Calculated properties

a-In2O3, O atom (bonded to 4 In; 3.28 Å from the defect) at an O vacancy (charge +2; the missing O was bonded to 4 In; nearest metals In at 2.3 Å, In at 2.5 Å, In at 2.5 Å, In at 2.7 Å and In at 3.7 Å) by HSE06 on r2SCAN geometries (remark: such values missed their lab check; a learned potential made the glass; the sign means little, as η is near 1) → electric quadrupole coupling constant C_Q of the O-17 nucleus 3.21 MHz
a-InGaO (In:Ga = 3:1), O atom (bonded to 4 In; 2.47 Å from the defect) at an O vacancy with one H 2.3 Å away (charge -1; as H on metal; the missing O was bonded to 3 In; the metals nearest to the vacant site are In at 1.3 Å, In at 2.0 Å, In at 2.5 Å, In at 3.7 Å and In at 3.8 Å) by HSE06 on r2SCAN geometries (remark: such values missed their lab check; a learned potential made the glass; the structure isn't a minimum in HSE06; it may ionize in a larger cell; metals trap two of the electrons, and in HSE06 such forms are almost never as stable as charge +1) → electric quadrupole coupling constant C_Q of the O-17 nucleus 2.66 MHz
amorphous In-Ga-Zn-O (In:Ga:Zn = 1:2:1), O atom (bonded to 2 In and 1 Ga; 2.51 Å from the defect) at an O vacancy (charge +2; the missing O was bonded to 1 In, 1 Ga and 2 Zn; nearest metals Ga at 2.5 Å, In at 2.6 Å, Zn at 2.6 Å, Zn at 3.4 Å and Ga at 3.5 Å) by HSE06 on r2SCAN geometries (remark: such values missed their lab check; a learned potential made the glass) → electric quadrupole coupling constant C_Q of the O-17 nucleus 6.09 MHz
a-GaZnO (Ga:Zn = 1:1), O atom (bonded to 2 Ga and 1 Zn; 4.00 Å from the defect) at interstitial H (charge -1; as a hydroxyl; nearest metals Zn at 2.3 Å, Zn at 2.4 Å, Ga at 2.6 Å, Zn at 2.9 Å and Ga at 2.9 Å) by HSE06 on r2SCAN geometries (remark: such values missed their lab check; a learned potential made the glass; metals trap two of the electrons; includes a lasting rearrangement of the glass) → electric quadrupole coupling constant C_Q of the O-17 nucleus 6.40 MHz
amorphous In-Ga-Zn-O (In:Ga:Zn = 1:3:6), O atom (bonded to 1 Ga and 2 Zn at 1.83 to 1.98 Å), non-defective cell, melt-quench realization 5 by HSE06 on r2SCAN geometries (remark: such values missed their lab check; a learned potential made the glass; the sign means little, as η is near 1) → electric quadrupole coupling constant C_Q of the O-17 nucleus 5.10 MHz
a-GaZnO (Ga:Zn = 1:5), O atom (bonded to 4 Zn; 3.43 Å from the defect) at interstitial H (charge +1; as a hydroxyl; nearest metals Zn at 2.4 Å, Zn at 2.4 Å, Zn at 2.5 Å, Zn at 2.5 Å and Zn at 2.7 Å) by HSE06 on r2SCAN geometries (remark: such values missed their lab check; a learned potential made the glass) → electric quadrupole coupling constant C_Q of the O-17 nucleus -2.77 MHz
a-InGaZnO4 (low density, 5.53 g/cc), O atom (bonded to 2 Ga and 1 Zn; 2.88 Å from the defect) at an O vacancy with one H 2.5 Å away (charge -1; as H on metal; the missing O was bonded to 4 In; the metals nearest to the vacant site are In at 1.9 Å, In at 2.0 Å, In at 2.5 Å, In at 2.7 Å and Ga at 3.6 Å) by r²SCAN (remark: such values missed their lab check; a learned potential made the glass; metals trap two of the electrons, and in HSE06 such forms are almost never as stable as charge +1; includes a lasting rearrangement of the glass) → electric quadrupole coupling constant C_Q of the O-17 nucleus 5.87 MHz, η (EFG) 0.35
a-GaZnO (Ga:Zn = 1:2), O atom (bonded to 1 Ga and 2 Zn at 1.81 to 1.93 Å), non-defective cell, melt-quench realization 6 by r²SCAN (remark: such values missed their lab check; a learned potential made the glass; the sign means little, as η is near 1) → electric quadrupole coupling constant C_Q of the O-17 nucleus 4.21 MHz, η (EFG) 0.90
a-GaZnO (Ga:Zn = 2:1), O atom (bonded to 2 Ga and 1 Zn; 3.01 Å from the defect) at interstitial H (charge -1; as H on metal; nearest metals Zn at 1.6 Å, Zn at 1.7 Å, Zn at 2.8 Å, Ga at 3.0 Å and Zn at 3.1 Å) by r²SCAN (remark: such values missed their lab check; a learned potential made the glass; usually not the lowest form at this charge) → electric quadrupole coupling constant C_Q of the O-17 nucleus 4.68 MHz, η (EFG) 0.79
a-InZnO (In:Zn = 1:5), O atom (bonded to 1 In and 3 Zn; 3.87 Å from the defect) at interstitial H (charge +1; as a hydroxyl; nearest metals In at 2.5 Å, Zn at 2.5 Å, Zn at 2.6 Å, Zn at 2.8 Å and Zn at 2.8 Å) by HSE06 on r2SCAN geometries (remark: such values missed their lab check; a learned potential made the glass; includes a lasting rearrangement of the glass) → electric quadrupole coupling constant C_Q of the O-17 nucleus 3.31 MHz
amorphous In-Ga-Zn-O (In:Ga:Zn = 2:1:2), O atom (bonded to 1 In, 1 Ga and 1 Zn at 1.84 to 2.14 Å), non-defective cell, melt-quench realization 7 by HSE06 on r2SCAN geometries (remark: such values missed their lab check; a learned potential made the glass) → electric quadrupole coupling constant C_Q of the O-17 nucleus 4.46 MHz
a-InZnO (In:Zn = 2:1), O atom (bonded to 2 In and 2 Zn; 3.59 Å from the defect) at interstitial H (charge +1; as a hydroxyl; nearest metals Zn at 2.4 Å, In at 2.6 Å, In at 2.8 Å, In at 2.8 Å and In at 3.4 Å) by r²SCAN (remark: such values missed their lab check; a learned potential made the glass; includes a lasting rearrangement of the glass) → electric quadrupole coupling constant C_Q of the O-17 nucleus -2.52 MHz, η (EFG) 0.62
amorphous In-Ga-Zn-O (In:Ga:Zn = 3:2:1), O atom (bonded to 2 In and 1 Ga; 3.29 Å from the defect) at interstitial H (charge -1; as a hydroxyl; nearest metals In at 2.6 Å, Zn at 2.6 Å, In at 2.7 Å, Ga at 2.8 Å and Ga at 3.0 Å) by HSE06 on r2SCAN geometries (remark: such values missed their lab check; a learned potential made the glass; it may ionize in a larger cell; metals trap two of the electrons, and in HSE06 such forms are almost never as stable as charge +1) → electric quadrupole coupling constant C_Q of the O-17 nucleus 5.00 MHz
a-InGaO (In:Ga = 1:5), O atom (bonded to 3 Ga at 1.81 to 1.99 Å), non-defective cell, melt-quench realization 4 by HSE06 on r2SCAN geometries (remark: such values missed their lab check; a learned potential made the glass; the sign means little, as η is near 1) → electric quadrupole coupling constant C_Q of the O-17 nucleus 5.71 MHz
a-Ga2O3, O atom (bonded to 4 Ga; to 3 Ga without the defect; 3.49 Å from the defect) at an O vacancy with one H 2.9 Å away (charge -1; as H on metal; the missing O was bonded to 3 Ga; the metals nearest to the vacant site are Ga at 1.3 Å, Ga at 1.6 Å, Ga at 2.6 Å, Ga at 3.5 Å and Ga at 3.5 Å) by HSE06 on r2SCAN geometries (remark: such values missed their lab check; a learned potential made the glass; metals trap two of the electrons) → electric quadrupole coupling constant C_Q of the O-17 nucleus 2.69 MHz
a-InZnO (In:Zn = 1:1), O atom (of a hydroxyl; neighbours In at 2.16 Å (which has 6 O), In at 2.22 Å (5 O); H at 0.978 Å; 0.98 Å from the defect) at interstitial H (charge -1; as a hydroxyl; nearest metals Zn at 2.5 Å, In at 2.6 Å, In at 2.8 Å, Zn at 2.8 Å and In at 3.5 Å) by LAK on r2SCAN geometries (remark: such values missed their lab check; a learned potential made the glass; it may ionize in a larger cell; metals trap two of the electrons, and in HSE06 such forms are almost never as stable as charge +1; includes a lasting rearrangement of the glass) → electric quadrupole coupling constant C_Q of the O-17 nucleus -5.82 MHz, η (EFG) 0.77